Crystal; Space group; Case; Method; Remark; Result
rocksalt ZrN; Fm3̄m; -; DFT-PBEsol; -; "density of states N(E) averaged over approximately E_F ± 0.2 eV 0.327 states/eV per atom; avg. Fermi velocity v_F 10.31 10⁵ m/s"
Fe₆PtNi; P4/mmm; -1% strain applied along the [100] axis; DFT-PBEsol; -; "density of states N(E) averaged over approximately E_F ± 0.2 eV 1.016 states/eV per atom; DOS spin polarization near E_F -52.67 %; maximum local spin moment 2.669 Bohr magnetons; strain energy 0.136 meV atom⁻¹; σ_uniaxial (tensile > 0) -0.526 GPa"
HfZrMo₂N₄; Pmm2; -; PW91; -; density of states N(E) averaged over approximately E_F ± 0.2 eV 0.589 states/eV per atom
MoVS₃Te; -; ultrathin sheet, in-plane ε_xx = ε_yy = -2.4%; DFT-PBEsol; -; "density of states N(E) averaged over approximately E_F ± 0.2 eV 0.736 states/eV per atom; maximum local spin moment 0.000 Bohr magnetons; strain energy 10.90 meV atom⁻¹; average in-plane stress (tensile positive) -2.343 N/m"
Ti2BiAlO6; P4/mmm; at 10 GPa; DFT-PBEsol; -; density of states N(E) averaged over approximately E_F ± 0.2 eV 0.130 states/eV per atom
Au4PbGeP4; Amm2; +2.25% biaxial strain in the (010) plane; DFT-PBE; -; "density of states N(E) averaged over approximately E_F ± 0.2 eV 0.367 states/eV per atom; strain energy 14.44 meV atom⁻¹; average of the two in-plane principal stresses (tension taken as positive) 4.684 GPa"
VReS₂Te₂; P6̄m2; -; DFT-PBEsol; -; "density of states N(E) averaged over approximately E_F ± 0.2 eV 0.662 states/eV per atom; DOS spin polarization near E_F -23.39 %; maximum local spin moment 0.950 Bohr magnetons"
Al₄TeSeP₂; Fmm2; at 6 GPa; DFT-PBEsol; -; density of states N(E) averaged over approximately E_F ± 0.2 eV 0.339 states/eV per atom
TaC; R3m; -; DFT-PBE; -; density of states N(E) averaged over approximately E_F ± 0.2 eV 0.434 states/eV per atom
3R-NbS₂; R3m; -; vdW-DF-cx; -; "density of states N(E) averaged over approximately E_F ± 0.2 eV 0.878 states/eV per atom; avg. Fermi velocity v_F 2.443 10⁵ m/s; Drude plasma energy ħω_p averaged over directions 3.139 eV; in-plane Drude plasma frequency 3.619 eV; ω_p ∥ c 1.833 eV; direction-averaged ρλ 14.60 10⁻¹⁶ Ω m²"
Co₂PtSi₆; P3̄m1; -; DFT-r2SCAN; -; density of states N(E) averaged over approximately E_F ± 0.2 eV 0.229 states/eV per atom
Si₄C₃Ge; P3m1; -; DFT-r2SCAN; -; density of states N(E) averaged over approximately E_F ± 0.2 eV 0.197 states/eV per atom
ScGe₂GaTe₅; P3m1; at the lattice parameters of ScGe₂SbTe₅; DFT-PBE; -; density of states N(E) averaged over approximately E_F ± 0.2 eV 0.373 states/eV per atom
BaIn4Ge3; P4/mmm; on the lattice of BaIn4Si3; DFT-PBE; -; density of states N(E) averaged over approximately E_F ± 0.2 eV 0.557 states/eV per atom
Ni₂InSb; Fm3̄m; at 4 GPa; DFT-PBEsol; -; "density of states N(E) averaged over approximately E_F ± 0.2 eV 0.497 states/eV per atom; avg. Fermi velocity v_F 4.729 10⁵ m/s"
EuNi2As2; I4/mmm; -; DFT-PBE; doubtful; "density of states N(E) averaged over approximately E_F ± 0.2 eV 0.944 states/eV per atom; DOS spin polarization near E_F 47.51 %"